At the r2SCAN molecular dynamics level, one impact of a neutral 25 eV Ne atom on freestanding monolayer h-BN (incident along the normal, on a line that passes 0.71 Å from B at the top and 0.73 Å from N at the top, slab at 0 K) (remark: not checked against measurements; one trajectory, not a mean) shows a final kinetic energy of the scattered Ne atom of 1.40 eV, a reflected Ne energy as a percentage of its incident energy of 5.6 %, a θf (scattered Ne, from normal) of 9 deg and a total scattering angle of reflected Ne with respect to the incident beam direction of 171 deg.
At the r2SCAN molecular dynamics level, one impact of a neutral 25 eV Ne atom on p(2×2)-reconstructed clean Si(100) with buckled dimers (incident along the normal, on a line that passes 1.79 Å from Si at the top and 0.84 Å from Si 1.4 Å below the top, slab at 0 K) (remark: not checked against measurements; one trajectory, not a mean) shows a final kinetic energy of the scattered Ne atom of 2.82 eV, a reflected Ne energy as a percentage of its incident energy of 11.3 %, a θf (scattered Ne, from normal) of 22 deg and a total scattering angle of reflected Ne with respect to the incident beam direction of 158 deg.